DFT results

| formula | symmetry | experimental value | method | bulk elastic modulus [GPa] |
|---|---|---|---|---|
| GaNaCs2F6 | Fm-3m | - | PBE | 35 |
| Pb2ZrTiO6 (PZT 50/50) | I4mm | PbZr0.5Ti0.5O3 (alloy): bulk modulus 76 GPa (ceramic, sample possibly porous) | PBE | 47 |
| WO3 | P4/nmm | WO3 (P21/c): bulk modulus 27 GPa | BLYP | 138 |
| cubic aluminum phosphide | - | bulk modulus 95 GPa | AM05 | 84 |
| MoSi2C3 | P3m1 | - | PET-MAD-S 1.6 (machine-learned potential) | 211 |
| L12 Ni3Mn | Pm-3m | - | PBE | 171 |
| SnPtCdLi | F-43m | - | PBEsol | 100 |
| SrBaPI | R3m | - | PET-OMAD-S (machine-learned potential) | 27 |